amorphous In-Ga-Zn-O (In:Ga:Zn = 1:2:1), O atom (bonded to 2 Ga and 1 Zn at 1.82 to 1.96 Å), defect-free quenched configuration #8
functional: r²SCAN
remark: such values missed their lab check; a learned potential made the glass
C_Q (e²qQ/h) of ¹⁷O: 5.75 MHz
quadrupolar asymmetry: 0.43

a-In-Ga-O (cation ratio In:Ga = 1:2), O atom (bonded to 2 Ga; to 1 In and 2 Ga without the defect; 1.55 Å from the defect) at interstitial H (charge -1; as a hydroxyl; nearest metals Ga at 2.4 Å, Ga at 2.5 Å, Ga at 2.5 Å, In at 2.9 Å and Ga at 3.2 Å)
functional: HSE06 on r2SCAN geometries
remark: such values missed their lab check; a learned potential made the glass; metals trap two of the electrons, and in HSE06 such forms are almost never as stable as charge +1
C_Q (e²qQ/h) of ¹⁷O: 4.39 MHz

amorphous In-Ga-Zn-O (In:Ga:Zn = 2:1:2), O atom (bonded to 2 In and 2 Ga; 2.79 Å from the defect) at interstitial H (charge -1; as a hydroxyl; nearest metals In at 2.6 Å, In at 2.6 Å, Zn at 2.8 Å, In at 2.9 Å and Zn at 3.1 Å)
functional: LAK on r2SCAN geometries
remark: such values missed their lab check; a learned potential made the glass; it may ionize in a larger cell; metals trap two of the electrons, and in HSE06 such forms are almost never as stable as charge +1
C_Q (e²qQ/h) of ¹⁷O: 3.60 MHz

amorphous In-Ga-Zn-O (In:Ga:Zn = 4:1:1), O atom (bonded to 1 In and 2 Ga; 2.95 Å from the defect) at an O vacancy with one H 3.2 Å away (charge -1; as H on metal; the missing O was bonded to 2 In, 1 Ga and 1 Zn; the metals nearest to the vacant site are Ga at 1.5 Å, In at 1.9 Å, In at 2.1 Å, Ga at 3.7 Å and In at 3.8 Å)
functional: LAK on r2SCAN geometries
remark: such values missed their lab check; a learned potential made the glass; it may ionize in a larger cell; metals trap two of the electrons, and in HSE06 such forms are almost never as stable as charge +1; includes a lasting rearrangement of the glass
C_Q (e²qQ/h) of ¹⁷O: 4.80 MHz

amorphous In-Ga-Zn-O (In:Ga:Zn = 3:2:1), O atom (bonded to 2 In and 1 Ga; 3.01 Å from the defect) at an O vacancy (charge 0; the missing O was bonded to 1 In and 2 Ga; nearest metals Ga at 1.5 Å, Ga at 1.7 Å, In at 2.7 Å, Ga at 3.3 Å and Zn at 3.6 Å)
functional: r²SCAN
remark: such values missed their lab check; a learned potential made the glass
C_Q (e²qQ/h) of ¹⁷O: 4.53 MHz
quadrupolar asymmetry: 0.39

amorphous In-Ga-Zn-O (In:Ga:Zn = 3:1:2), O atom (bonded to 2 In and 1 Ga; 3.43 Å from the defect) at an O vacancy holding one H (charge -1; as H on metal; the missing O was bonded to 1 In and 3 Zn; nearest metals Zn at 1.7 Å, Zn at 1.9 Å, In at 2.0 Å, Zn at 2.1 Å and Zn at 3.3 Å)
functional: HSE06 on r2SCAN geometries
remark: such values missed their lab check; a learned potential made the glass; it may ionize in a larger cell; metals trap two of the electrons, and in HSE06 such forms are almost never as stable as charge +1
C_Q (e²qQ/h) of ¹⁷O: 4.80 MHz

amorphous In-Ga-Zn-O (In:Ga:Zn = 4:2:3), O atom (bonded to 2 In and 1 Ga; 2.80 Å from the defect) at an O vacancy (charge +2; the missing O was bonded to 4 In; nearest metals In at 2.3 Å, In at 2.5 Å, In at 2.6 Å, Zn at 3.2 Å and In at 3.4 Å)
functional: r²SCAN
remark: such values missed their lab check; a learned potential made the glass
C_Q (e²qQ/h) of ¹⁷O: 3.11 MHz
quadrupolar asymmetry: 0.07

a-Ga-Zn-O (cation ratio Ga:Zn = 2:1), O atom (bonded to 3 Ga; to 2 Ga and 1 Zn without the defect; 2.77 Å from the defect) at interstitial H (charge +1; as a hydroxyl; nearest metals Ga at 2.4 Å, Ga at 2.5 Å, Zn at 2.5 Å, Ga at 2.6 Å and Ga at 3.4 Å)
functional: HSE06 on r2SCAN geometries
remark: such values missed their lab check; a learned potential made the glass; includes a lasting rearrangement of the glass
C_Q (e²qQ/h) of ¹⁷O: 6.01 MHz

amorphous In-Ga-Zn-O (In:Ga:Zn = 1:4:1), O atom (bonded to 2 Ga and 1 Zn; 2.70 Å from the defect) at an O vacancy (charge +2; the missing O was bonded to 1 Ga and 2 Zn; nearest metals Ga at 2.2 Å, Zn at 2.4 Å, Zn at 2.6 Å, Ga at 3.2 Å and Ga at 3.5 Å)
functional: LAK on r2SCAN geometries
remark: such values missed their lab check; a learned potential made the glass; includes a lasting rearrangement of the glass
C_Q (e²qQ/h) of ¹⁷O: 4.63 MHz

a-In-Ga-O (cation ratio In:Ga = 1:5), O atom (bonded to 1 In and 2 Ga at 1.81 to 2.44 Å), defect-free quenched configuration #5
functional: HSE06 on r2SCAN geometries
remark: such values missed their lab check; a learned potential made the glass
C_Q (e²qQ/h) of ¹⁷O: 6.84 MHz

a-Ga-Zn-O (cation ratio Ga:Zn = 1:2), O atom (bonded to 1 Ga and 3 Zn; 2.86 Å from the defect) at an O vacancy (charge 0; the missing O was bonded to 1 Ga and 2 Zn; nearest metals Zn at 1.6 Å, Zn at 1.6 Å, Ga at 1.6 Å, Zn at 3.3 Å and Zn at 3.4 Å)
functional: HSE06 on r2SCAN geometries
remark: such values missed their lab check; a learned potential made the glass
C_Q (e²qQ/h) of ¹⁷O: -3.06 MHz

amorphous In-Zn oxide (In:Zn = 1:2), O atom (bonded to 1 In and 3 Zn; 3.16 Å from the defect) at an O vacancy holding two H (charge +2; as one H on metal and a hydroxyl; the missing O was bonded to 2 In and 2 Zn; nearest metals Zn at 1.9 Å, In at 2.4 Å, Zn at 2.7 Å, In at 2.7 Å and Zn at 3.1 Å)
functional: r²SCAN
remark: such values missed their lab check; a learned potential made the glass
C_Q (e²qQ/h) of ¹⁷O: -2.47 MHz
quadrupolar asymmetry: 0.65

amorphous In2O3, O atom (bonded to 3 In; 3.18 Å from the defect) at an O vacancy with one H 3.3 Å away (charge -1; as H on metal; the missing O was bonded to 3 In; the metals nearest to the vacant site are In at 1.4 Å, In at 1.9 Å, In at 2.3 Å, In at 3.1 Å and In at 3.8 Å)
functional: LAK on r2SCAN geometries
remark: such values missed their lab check; a learned potential made the glass; metals trap two of the electrons, and in HSE06 such forms are almost never as stable as charge +1
C_Q (e²qQ/h) of ¹⁷O: 4.18 MHz

a-In-Ga-O (cation ratio In:Ga = 1:1), O atom (bonded to 2 In and 2 Ga at 1.86 to 2.44 Å), defect-free quenched configuration #7
functional: HSE06 on r2SCAN geometries
remark: such values missed their lab check; a learned potential made the glass
C_Q (e²qQ/h) of ¹⁷O: -2.93 MHz

amorphous In-Ga-Zn-O (In:Ga:Zn = 2:3:1), O atom (bonded to 1 In and 2 Ga at 1.84 to 2.08 Å), defect-free quenched configuration #5
functional: HSE06 on r2SCAN geometries
remark: such values missed their lab check; a learned potential made the glass
C_Q (e²qQ/h) of ¹⁷O: 3.20 MHz

a-In-Zn-O (cation ratio In:Zn = 1:5), O atom (bonded to 2 In and 2 Zn at 1.90 to 2.18 Å), defect-free quenched configuration #5
functional: HSE06 on r2SCAN geometries
remark: such values missed their lab check; a learned potential made the glass
C_Q (e²qQ/h) of ¹⁷O: -2.62 MHz